DFT results

At the PBEsol with a finer k-mesh on r2SCAN+rVV10 geometries level, a shorted metal-ferroelectric-metal structure of Pca2_1 HfO$_2$(001) with W(110) as top and bottom electrodes (8 cation planes thick, bcc W strained to fit the film, abrupt single-domain model, polarization counted from cubic fluorite, polarized from bottom to top, with one O moved from the film's outermost layer into the electrode at the bottom interface, one per 79 Å², neutral cell) (remark: the same calculation in r2SCAN+rVV10 missed its lab check) shows an O transfer energy from the film into the electrode of 3.27 eV.

At the optB88-vdW//rev-vdW-DF2 level, an adlayer of vtms on Al/Cu-terminated θ-CuAl2(101) (1.88 nm² cell, vtms: vinyltrimethylsilane, SiC5H12) (remark: not checked against measurements; the surface itself rearranges) shows a mean adsorption energy (per adsorbate, negative for favorable adsorption) at a surface density of 3.2 nm⁻² of -0.74 eV.

According to rev-vdW-DF2//r2SCAN+rVV10, the etch step (*N)2SiF2 + HCl(g) → (*N)SiClF2 + *NH (HCl breaking the Si-N back bond; once the site has reacted with 1 HF; the site also has a dative bond to *NH2) on (0001) surface of β-Si$_3$N$_4$ with 6.0 NH$_2$ nm⁻² and 6.0 NH nm⁻² (surface unit cell of 1.50 nm²) (remark: r2SCAN+rVV10 missed its lab check on barriers; a higher saddle may lie on the way; a lower path may exist) has an E$_a$ from the adsorbed state of 2.95 eV, a transition-state energy relative to the separated reactants of 1.97 eV and an energy barrier for the back reaction of 1.77 eV.

According to PBEsol + non-self-consistent spin-orbit coupling on rescaled r2SCAN geometries, a suspended (010)-oriented film, 1.73 nm in thickness, of ZrSi$_2$ (No. 63) ([100] transport at 300 K, 11 atomic layers, two Si-terminated surfaces with an as-cut outer Si–Zr interlayer distance of 2.14 Å) (remark: not checked against measurements) has a ballistic conductance per unit width at E − E$_F$ = -0.2 eV of 12.9 G₀/nm, a ballistic conductance per unit width at E − E$_F$ = -0.1 eV of 12.2 G₀/nm, a ballistic conductance per unit width at E − E$_F$ = +0.1 eV of 11.0 G₀/nm and a ballistic conductance per unit width at E − E$_F$ = +0.2 eV of 11.1 G₀/nm.

According to HSE06 on r2SCAN geometries, an O atom (bonded to 3 Ga; 3.71 Å from the defect) at interstitial H (charge -1; as a hydroxyl; nearest metals Ga at 2.5 Å, In at 2.7 Å, Ga at 2.8 Å, Ga at 3.0 Å and In at 3.1 Å) in a-InGaO (In:Ga = 1:2) (remark: such values missed their lab check; a learned potential made the glass; metals trap two of the electrons, and in HSE06 such forms are almost never as stable as charge +1) has a nuclear quadrupole coupling constant C_Q of ¹⁷O of 6.08 MHz.

According to harmonic transition-state theory on RPBE//rev-vdW-DF2, the reaction CHCC* → CCC* + H* on Si-terminated Mo5Si3(110) has a decadic logarithm of the forward rate coefficient in s⁻¹ at 200 °C of 2.5, a decadic logarithm of the forward rate coefficient in s⁻¹ at 300 °C of 4.3, a decadic logarithm of the forward rate coefficient in s⁻¹ at 400 °C of 5.6 and a log10 k$_b$ (s⁻¹ per site, unit coverages) at 300 °C of 3.3.

At the PBE0-D3(BJ) on r2SCAN+rVV10 geometries level, the reaction Si-C + HBr → Si-Br + H-C of one molecule with one Si-C bond in organosilicate glass (SiCOH) with CH2 as a quarter of its bridges (modelled as Si32C16O48H32) (lowest found in a search over such bonds) (remark: barely checked against measurements; the glass is a bond-switching model; probably about 0.2 eV too low, to judge by coupled cluster on molecules) shows a transition state energy E$_{TS}$ (referenced to the free gas and pristine glass) of 0.94 eV.

At the rev-vdW-DF2 level, Ti diffusion in the Cu bulk (remark: the same calculation in r2SCAN missed its lab check) shows an energy of substitutional Ti relative to the lowest-energy Ti configuration there of 0.00 eV and an energy difference between the substitutional Ti–vacancy pair on Cu sites and the most stable state of Ti there of 1.09 eV.